With PBEsol, we obtain for Mo4 Nb1 W1 in Cmmm a volume of 15.7 Å³/atom.

With LDA, we obtain for Mg4 O1 Sb2 in I4/mmm a formation energy of -1.10 eV/atom.